Computed values

Crystal & Symmetry & System & Functional & Remark & Result & expt. \\
\hline
Sc2GaAl & Cmmm & - & DFT-PBE & - & unit-cell parameter a 6.316 angstrom; b-axis length 7.680 angstrom; c-axis lattice parameter 3.160 angstrom; ρ 4.044 g/cm3; average nearest-neighbor distance ⟨d$_{NN}$⟩ 2.945 angstrom; average distance between Sc and its 12 nearest neighbours 3.017 angstrom & - \\
SiSSe & - & isolated sheet & DFT (r2SCAN) & - & average electron effective mass 0.25 m_e & - \\
HfZrSiGeO8 & I-4 & - & MACE-MPA-0 (machine-learned potential) & - & second-order elastic constant C$_{44}$ 72.27 GPa; highest zone-center phonon frequency of the computed cell 791.7 cm⁻¹; formation energy referenced to the I$\bar{4}$ phases of HfZrGe$_2$O$_8$ and HfZrSi$_2$O$_8$ 3.326 meV per atom; ν$_{VRH}$ 0.317; aggregate compressional wave velocity V$_P$ 7.144 km s⁻¹; speed of sound (shear waves, polycrystal) 3.701 km s⁻¹ & - \\
C54 TiGe$_2$(001) surface & - & 11.0 Å film & DFT-PBEsol & - & average DOS within approximately ±0.2 eV of the Fermi level 0.749 states/eV per atom & - \\
AlB2-type HfB$_2$ & - & Cl-for-B substitution, 1 in 16 & DFT (r2SCAN) & doubtful: it includes the strain energy of another functional's geometry & substitution energy 8.83 eV & - \\
B1 PbS(110) surface & - & 12.5 Å film & HSEsol & - & calculated direct band gap 1.532 eV & bulk PbS (rocksalt, Fm-3m): smallest direct gap 0.41 eV (300 K, direct) \\
NaLiTaNbO$_6$ & R3, #146 & - & PW91 & - & mean atomic volume 12.4 Å³/atom & - \\
15R-ZnS & R3m & (11-20) surface, 7.7 Å film & PBE+D3(BJ) & doubtful: it includes the strain energy of another functional's geometry & γ$_{surf}$ 0.74 J m⁻² & - \\
Ga$_2$NAs(11$\bar{2}$0) surface & P3m1, #156 & 3.6 Å film & PBE+D3(BJ) & - & ionization potential 5.16 eV & - \\
Zn2SnGeO6 & R3 & neutral Ge-on-Zn antisite (site 1 of 2), 40-atom cell & PBE+rVV10L & - & calculated widest gap in the density of states around E$_F$ 0.665 eV; calculated energy of the lowest unoccupied state relative to the highest occupied state 0.531 eV & - \\
ordered InP$_{0.5}$As$_{0.5}$ & - & thin film exposing the (11$\bar{2}$0) face, about 10 Å thick ({110} on the underlying cubic axes) & RPBE & - & average DOS within approximately ±0.2 eV of the Fermi level 0.542 states/eV per atom & - \\
WP$_2$(010) surface & Cmc2$_1$, #36 & 11.2 Å film & RPBE & - & work function 4.87 eV & - \\
B$_3$P$_2$N & Cmc2$_1$, #36 & - & DFT-PBE & - & bulk modulus K 203 GPa & - \\
ordered W$_{0.75}$Mo$_{0.25}$(010) surface & P2$_1$/m, #11 & 8.9 Å film & DFT-PBEsol & - & average DOS within approximately ±0.2 eV of the Fermi level 0.743 states/eV per atom & - \\
hexagonal tungsten bronze-type AlF$_3$ & - & Ge-for-Al substitution (site 1 of 2), 1 in 6 & PBEsol+D3(BJ) & doubtful: it includes the strain energy of another functional's geometry & substitution energy 6.78 eV & - \\
D022 TiAl$_3$ & - & neutral H interstitial, 36-atom cell, Al-rich & PET-OMAD-S (machine-learned potential) & - & formation enthalpy 0.08 eV & - \\